First-principles data

PBEsol run on Zr3IrNi2Zn3 (P-62m) finished: volume per atom = 15.5 Å³/atom
r2SCAN+SOC run on TiTaGaC (#164), -3% biaxial strain in the (0001) plane finished: volume per atom = 13.3 Å³/atom
rVV10 run on VPt2S6 (#12) finished: volume per atom = 19.9 Å³/atom
r²SCAN run on LuHfGe4 (#6) finished: volume per atom = 18.8 Å³/atom
r²SCAN run on Cu7Si (#225), +0.5% uniaxial strain along [110] finished: volume per atom = 11.5 Å³/atom
HSE06+D3(BJ) run on TiTeSe2S2 (#2) finished: volume per atom = 22.0 Å³/atom
PBEsol run on RbNa2P (Fm-3m) finished: volume per atom = 24.5 Å³/atom
SCAN run on aluminum niobate (AlNbO4) (#119), -2% biaxial strain in the (001) plane finished: volume per atom = 11.2 Å³/atom
BEEF-vdW run on PdAu4Sn (#12), +2.25% biaxial strain in the (010) plane finished: volume per atom = 19.2 Å³/atom
HSE06 run on HfPdAuIn (Imm2) finished: volume per atom = 18.3 Å³/atom
r2SCAN+D3(BJ) run on Au2N2C2SO (#6), +3% biaxial strain in the (001) plane finished: volume per atom = 18.0 Å³/atom
optB86b-vdW run on HfTi5N6 (P-6m2) finished: volume per atom = 9.8 Å³/atom